Computed values

Within CCSD(T)//ωB97X-D3(BJ), the gas-phase dissociative electron attachment e⁻ + nPrSH → CH3CH2CH2S⁻ + H (parent molecule: 1-propanethiol) (remark: not checked against measurements) is found to have a minimum energy thermochemically required for the reaction at 0 K of 1.73 eV.
Be⁺ production in the gas phase through e⁻ + BeBr → Be⁺ + Br + 2e⁻ was studied in r2SCAN-D4//ωB97X-D3(BJ) (remark: not checked against measurements), where its minimum energy thermochemically required for the reaction at 0 K equals 12.41 eV.
the gas-phase dissociative ionization e⁻ + TeF6 → TeF5 + F⁺ + 2 e⁻ was studied in ωB97M-V//ωB97X-D3(BJ) (remark: not checked against measurements), where its minimum energy thermochemically required for the reaction at 0 K equals 21.60 eV.
O⁺ fragment ion production via e⁻ + CrO2(OH) → CrO(OH) + O⁺ + 2e⁻ in the gas phase was studied in PBE0-D3(BJ)//ωB97X-D3(BJ) (remark: not checked against measurements; the double hybrid and the other functionals disagree), where its minimum energy thermochemically required for the reaction at 0 K equals 18.21 eV.
Within CCSD(T)//ωB97X-D3(BJ), the gas-phase dissociative electron attachment e⁻ + B(OiPr)2 → B(OiPr) + OiPr⁻ (remark: not checked against measurements) is found to have a minimum energy thermochemically required for the reaction at 0 K of 1.83 eV.
the gas-phase EI fragmentation S2F10 + e⁻ → [SF5]⁺ + SF5 + 2e⁻ (parent molecule: disulfur decafluoride) was studied in PBE0-D3(BJ)//ωB97X-D3(BJ) (remark: not checked against measurements), where its minimum energy thermochemically required for the reaction at 0 K equals 11.12 eV.
Within ωB97M-V//ωB97X-D3(BJ), the gas-phase dissociative ionization e⁻ + ZnMe(dmae) → Zn(dmae)⁺ + CH3 + 2 e⁻ (dmae: 2-dimethylaminoethoxo) (remark: not checked against measurements) is found to have a minimum energy thermochemically required for the reaction at 0 K of 9.79 eV.
H⁺ fragment ion production via e⁻ + HfH2Cl2 → HfHCl2 + H⁺ + 2e⁻ in the gas phase was studied in CCSD(T)//ωB97X-D3(BJ) (remark: not checked against measurements), where its minimum energy thermochemically required for the reaction at 0 K equals 16.90 eV.
Within B2GP-PLYP-D3(BJ)//ωB97X-D3(BJ), the gas-phase ion-pair formation e⁻ + Mg(NMe2)(OH) → Mg(NMe2)⁺ + OH⁻ + e⁻ (remark: not checked against measurements; a ground state's spin is unsure) is found to have a minimum energy thermochemically required for the reaction at 0 K of 9.76 eV.
the gas-phase dissociative ionization e⁻ + TiMeCl2 → TiMeCl⁺ + Cl + 2 e⁻ was studied in r2SCAN-D4//ωB97X-D3(BJ) (remark: not checked against measurements), where its minimum energy thermochemically required for the reaction at 0 K equals 12.19 eV.
the gas-phase dissociative electron attachment e⁻ + SiEt(OMe)2 → SiEt(OMe)⁻ + OCH3 was studied in PBE0-D3(BJ)//ωB97X-D3(BJ) (remark: not checked against measurements), where its minimum energy thermochemically required for the reaction at 0 K equals 3.01 eV.
the gas-phase dissociative ionization e⁻ + iPrNH2 → (CH3)2CNH2 + H⁺ + 2 e⁻ (parent molecule: isopropylamine) was studied in r2SCAN-D4//ωB97X-D3(BJ), where its minimum energy thermochemically required for the reaction at 0 K equals 17.17 eV.
Within PBE0-D3(BJ)//ωB97X-D3(BJ), the gas-phase dissociative electron attachment e⁻ + HfCl3(O2CH) → HfCl3 + O2CH⁻ (remark: not checked against measurements) is found to have a minimum energy thermochemically required for the reaction at 0 K of 2.08 eV.
the gas-phase dissociative electron attachment e⁻ + AsH(iPr) → As(iPr) + H⁻ was studied in ωB97M-V//ωB97X-D3(BJ) (remark: not checked against measurements), where its minimum energy thermochemically required for the reaction at 0 K equals 2.16 eV.
Within r2SCAN-D4//ωB97X-D3(BJ), H⁺ fragment ion production via e⁻ + GaH(NH2)2 → Ga(NH2)2 + H⁺ + 2e⁻ in the gas phase (remark: not checked against measurements) is found to have a minimum energy thermochemically required for the reaction at 0 K of 17.03 eV.
GaBr3⁻ formation through loss of neutral CO in DEA to gaseous GaBr3(CO) was studied in CCSD(T)//ωB97X-D3(BJ) (remark: not checked against measurements), where its minimum energy thermochemically required for the reaction at 0 K equals -1.73 eV.